## CsPb₂PuO₆ [R3, rhombohedral]
r²SCAN shifted to the HSE06 gap results
n_o(589 nm): 2.49
c-axis refractive index at 589 nm: 2.29

## C₁₂H₁₄N₄O₄Zn [C2/c, monoclinic]
r²SCAN+rVV10 shifted to the HSE06 gap results
principal refractive index at 589 nm (19° from a): 1.56
refractive index at 589 nm for light polarized along b: 1.66
principal refractive index at 589 nm (axis inclined 22° to c): 1.73

## TlPbSeCl [R3m, rhombohedral]
r²SCAN shifted to the HSE06 gap with spin–orbit coupling results
n_o(589 nm): 3.48
c-axis refractive index at 589 nm: 3.41

## PdTcF₆ [R3̄, rhombohedral]
r²SCAN shifted to the HSE06 gap results
n_o(589 nm): 1.88
c-axis refractive index at 589 nm: 1.95

## magnesium metastannate [I4/mcm, tetragonal]
r²SCAN shifted to the HSE06 gap results
n_o(589 nm): 1.93
c-axis refractive index at 589 nm: 1.91

## C₁₈H₁₄N₄O₂ [P1̄, triclinic]
r²SCAN+rVV10 shifted to the HSE06 gap results
principal refractive index at 589 nm (axis inclined 52° to c): 1.62
principal refractive index at 589 nm (14° from a): 1.95
principal refractive index at 589 nm (axis inclined 41° to c): 2.27

## Mg₄P₂O [I4/mmm, tetragonal]
r²SCAN shifted to the HSE06 gap results
n_o(589 nm): 2.90
c-axis refractive index at 589 nm: 2.89

## Sr₂LaF₇ [P3m1, trigonal]
r²SCAN shifted to the HSE06 gap results
n_o(589 nm): 1.53
c-axis refractive index at 589 nm: 1.52

## NaBi(SO₄)₂ [P2₁/m, monoclinic]
r²SCAN shifted to the HSE06 gap with spin–orbit coupling results
refractive index at 589 nm for light polarized along b: 1.77
principal refractive index at 589 nm (axis inclined 40° to c): 1.81
principal refractive index at 589 nm (46° from a): 1.84

## Rb₂BeGeBr₆ [R3, rhombohedral]
r²SCAN+rVV10 shifted to the HSE06 gap results
n_o(589 nm): 1.91
c-axis refractive index at 589 nm: 1.84

## Cs₃La₂PuSe₆ [C2/m, monoclinic]
r²SCAN+rVV10 shifted to the HSE06 gap results
n(589 nm) nearly ⊥ ab: 2.12
refractive index at 589 nm for light polarized along b: 2.24
principal refractive index at 589 nm (3° from a): 2.24

## Cs₂Al(NO₃)₅ [P3₁21, trigonal]
r²SCAN shifted to the HSE06 gap results
n_o(589 nm): 1.63
c-axis refractive index at 589 nm: 1.52

## KBiBeF6 [P21/m]
r²SCAN shifted to the HSE06 gap with spin–orbit coupling results
RI (λ = 589 nm, ⊥ ab plane): 1.61
n_a(589 nm): 1.61
refractive index at 589 nm for light polarized along b: 1.63

## Na₆(PO₄)₂·H₂O [C2/c, monoclinic]
r²SCAN shifted to the HSE06 gap results
principal refractive index at 589 nm (axis inclined 18° to c): 1.52
refractive index at 589 nm for light polarized along b: 1.53
principal refractive index at 589 nm (31° from a): 1.54
lab value: Na6(PO4)2(H2O)1 (phase not stated): refractive index 1.499 (at 589 nm, in the basal plane)

## EuBe₃O₄ [P6̄2c, hexagonal]
r²SCAN shifted to the HSE06 gap results
n_o(589 nm): 1.99
c-axis refractive index at 589 nm: 1.91

## C₈H₁₀N₄O₄ [P1̄, triclinic]
r²SCAN+rVV10 shifted to the HSE06 gap results
real part of the refractive index at 589 nm with the electric field 62° off the b axis: 1.50
real part of the refractive index at 589 nm with the electric field 33° off the b axis: 1.87
principal refractive index at 589 nm (axis inclined 28° to c): 2.11

## Na₃Sc₃RuO₈ [R3̄m, rhombohedral]
r²SCAN shifted to the HSE06 gap results
n_o(589 nm): 2.15
c-axis refractive index at 589 nm: 1.88

## Cs₂KIn₃F₁₂ [R3̄m, rhombohedral]
r²SCAN shifted to the HSE06 gap results
n_o(589 nm): 1.44
c-axis refractive index at 589 nm: 1.46

## TlPu(AsO₄)₂ [C2/m, monoclinic]
r²SCAN shifted to the HSE06 gap results
principal refractive index at 589 nm (49° from a): 2.04
real part of the refractive index at 589 nm with the electric field 24° off the b axis: 2.13
principal refractive index at 589 nm (axis inclined 39° to c): 2.31

## NaLiPu₂S₄ [Cmcm, orthorhombic]
r²SCAN shifted to the HSE06 gap results
n_a(589 nm): 3.26
refractive index at 589 nm for light polarized along b: 2.55
c-axis refractive index at 589 nm: 2.50

## Al(OH)3 [P212121]
r²SCAN shifted to the HSE06 gap results
n_a(589 nm): 1.60
refractive index at 589 nm for light polarized along b: 1.62
c-axis refractive index at 589 nm: 1.63
lab value: Al(OH)3 (gibbsite, P21/c): refractive index 1.566 (at 589 nm, single listed index); Al(OH)3 (phase not stated): refractive index 1.58 (at 589.3 nm, 293 K)

## C₁₀H₈Br₂Cl₂CuN₂ [P2₁/c, monoclinic]
r²SCAN+rVV10 shifted to the HSE06 gap results
principal refractive index at 589 nm (axis inclined 6° to c): 1.71
refractive index at 589 nm for light polarized along b: 1.87
refractive index at 589 nm nearly parallel to a*: 1.89

## C₁₆H₁₄FeN₆S₄ [P1̄, triclinic]
r²SCAN+rVV10 shifted to the HSE06 gap results
real part of the refractive index at 589 nm with the electric field 40° off the b axis: 1.78
principal refractive index at 589 nm (axis inclined 22° to c): 1.80
principal refractive index at 589 nm (25° from a): 2.06

## Sr2CaPbS4 [P2/m]
r²SCAN shifted to the HSE06 gap with spin–orbit coupling results
n_a(589 nm): 2.53
RI (λ = 589 nm, ⊥ ab plane): 2.56
refractive index at 589 nm for light polarized along b: 2.57